First-principles data

r2SCAN+rVV10 predicts that ZnGaAlTe2Se2 in P1 has a minimum Al–Se interatomic distance of 2.41 Å, a minimum Ga–Se interatomic distance of 2.44 Å, a minimum Zn–Se interatomic distance of 2.47 Å and a minimum Ga–Te interatomic distance of 2.61 Å.
r²SCAN gives Sc<sub>5</sub>ZnGa<sub>3</sub> in P6<sub>3</sub>/mcm, #193 a minimum Sc–Zn interatomic distance of 2.78 Å and a minimum Sc–Ga interatomic distance of 2.79 Å.